DFT results

Calculations on tungsten-doped GeO2 in the rutile (P42/mnm) structure (W on 4.17% of Ge sites, 1.5×10²¹ W atoms per cm³) (neutral dopant superlattice, lattice fixed at the undoped r2SCAN value, D2h site, without SOC) with LAK on r²SCAN geometries (remark: not checked against measurements; another form is close in energy, and other methods may prefer it) yield a calculated mean energy of the lowest majority-spin W d level in the gap (above the valence band edge) of 1.73 eV, a calculated bottom of the lowest majority-spin W d level in the gap (above the valence band edge) of 1.72 eV, a calculated top of the lowest majority-spin W d level in the gap (above the valence band edge) of 1.74 eV, a filling of the lowest majority-spin W d level in the gap of 100 % and a share on W of the lowest majority-spin W d level in the gap of 78 %.